Simulation summary

Task: estimate the the study of a defect (r2SCAN, against HSE06's band edges) result for Mo on Zr's site in ZrO2 (space group Pca21).
Answer: ΔE$_f$ of the defect at midgap under optimal growth conditions for its formation 0.89 eV

Task: estimate the HSE06+D3 result for CdAlSbTe (space group Pmn2$_1$).
Answer: atomic volume 30 Å^3/atom